Computed values

Task: estimate the TASK result for the (010) surface of Cr1 Mo1 [Cmmm] (6.4 Å thick layer) (remark: doubtful).
Answer: calculated band gap 0.00 eV

Task: estimate the DFT (r2SCAN) result for the point defect Cd_In in In1 N3 Sc2 [Pmmm] (site fraction 1/4).
Answer: lattice constant a 3.226 Å, lattice constant b 4.565 Å, lattice constant c 9.658 Å, mean distance from the doped site to its 6 nearest neighbours 2.354 Å and change in volume per atom 0.325 %

Task: estimate the DFT (PBEsol) result for Bi3 P1 Sc4 [Cmmm].
Answer: density of states within about 0.4 eV of the Fermi level 0.319 states/eV per atom

Task: estimate the hybrid DFT (HSE06) result for the (001) surface of gamma-CsPbI3 [Pnma] (8.8 Å film).
Answer: surface energy 0.11 J/m²

Q: What does DFT (PBEsol) give for the (0001) surface of Eu [P63/mmc] (12.2 Å thick layer) (remark: doubtful)?
A: The density of states within about 0.2 eV of the Fermi level is 2.013 states/eV per atom.

Task: estimate the vdW-DF-cx result for the point defect Mg_Zn (next to 4 Ru and 8 Zn) in Ag2 Ru1 Zn5 [C2/m] (site fraction 1/20) (remark: doubtful: the average over energy may be far from the value at the Fermi level itself, and can even change the other way).
Answer: density of states within about 0.4 eV of the Fermi level 0.375 states/eV per atom

Q: What does DD-RSH-CAM give for a neutral Ga-on-In antisite in InGa4Al3N8 [Pm] (64-atom cell)?
A: The calculated widest gap near the Fermi level is 3.967 eV and the calculated gap between filled and empty levels is 3.967 eV.

Task: estimate the GAM result for a neutral Te-on-I antisite in Rb2TeBr4I2 [I4/m] (36-atom cell, from the pure elements) (remark: doubtful: it includes the strain energy of another functional's geometry).
Answer: formation energy 1.82 eV

Q: What does LDA+SOC give for the (101) surface of Pu2Pd2In [P4/mbm] (3.5 Å film) (remark: not the ground state; doubtful: it includes the strain energy of another functional's geometry)?
A: The surface energy is 1.55 J/m².

Q: What does DFT (r2SCAN) give for the (100) surface of Au4 Hf1 Pd4 [I4/mmm] (8.6 Å thick layer)?
A: The density of states within about 0.2 eV of the Fermi level is 0.346 states/eV per atom.

Task: estimate the PET-OMat-S (machine-learned potential) result for the point defect V_Au^× in Au1 Ba2 Sb1 [P4/mmm] (32-atom simulation cell, with respect to the elemental phases).
Answer: formation energy 0.83 eV

Q: What does DFT (PBEsol) give for the (110) surface of Co1 Cu1 Ni1 Ti1 [P4mm] (4.2 Å thick layer) (remark: doubtful: the average over energy may be far from the value at the Fermi level itself, and can even change the other way)?
A: The density of states within about 0.2 eV of the Fermi level is 0.988 states/eV per atom.

Q: What does DFT (PBEsol) give for Au substituting for Rh (14-fold site) in Rh3Ga4 [R-3m] (1 in 12)?
A: The substitution energy is 1.12 eV.

Q: What does PET-OMat-S (machine-learned potential) give for the point defect Ag_As^× (next to 4 Ag and 4 Ce) in Ag1 As2 Ce1 [P4/nmm] (32-atom simulation cell, with respect to the elemental phases)?
A: The formation energy is 2.24 eV.

Q: What does HISS give for O4 Sn3 Zn1 [Amm2]?
A: The calculated smallest direct gap is 2.322 eV and the hole mass (harmonic mean over directions) is 0.751 m_e.

Q: What does r²SCAN+rVV10 give for the point defect Ru_Zn^× in Ni6 Ru1 Zn1 [P4/mmm] (periodic cell with 32 atoms)?
A: The density of states within about 0.4 eV of the Fermi level is 0.745 states/eV per atom, the spin polarisation near the Fermi level is -38.83 %, the net spin moment of the cell is 25.52 μB and the largest spin moment on one atom is 1.730 μB.

Task: estimate the DFT (r2SCAN) result for the (110) surface of Ba2 Ir1 O6 [Fm-3m] (11.4 Å thick layer).
Answer: work function 5.35 eV

Task: estimate the DFT (r2SCAN) result for Bi2 Ni1 O6 [P42/mnm].
Answer: density of states within about 0.4 eV of the Fermi level 0.330 states/eV per atom, spin polarisation near the Fermi level -9.68 % and largest spin moment on one atom 1.623 μB

Q: What does hybrid DFT (HSE06) give for the (100) surface of Na1 O1 Rb1 [P4/nmm] (8.1 Å thick layer)?
A: The ionization energy is 2.55 eV.

Task: estimate the DFT (r2SCAN) result for Co2 Fe1 In1 [Immm].
Answer: density of states within about 0.4 eV of the Fermi level 0.656 states/eV per atom, spin polarisation near the Fermi level -48.29 %, shear modulus (Hill average) 74.68 GPa, Young's modulus (Hill average) 194.5 GPa, largest spin moment on one atom 3.063 μB and Poisson's ratio (Hill average) 0.302

Q: What does DFT (r2SCAN) give for the (100) surface of Bi2 K1 O4 Rb1 [C2] (13.1 Å thick layer)?
A: The electron affinity is 2.80 eV.

Q: What does hybrid DFT (HSE06) give for the (101) surface of Ti4CoBi2 [I4/mcm] (8.7 Å film)?
A: The density of states within about 0.2 eV of the Fermi level is 0.523 states/eV per atom.

Q: What does hybrid DFT (HSE06) give for a (110)-oriented film of F4 O2 Rb2 Te1 (~10 Å slab cut parallel to {10-10} of the hexagonal parent structure, with Tl occupying the outermost Rb sites)?
A: The ionization energy is 7.34 eV.

Task: estimate the DFT (r2SCAN) result for the (001) surface of Ag1 Se3 Sr1 Y1 [P21/m] (8.9 Å thick layer).
Answer: electron affinity 3.41 eV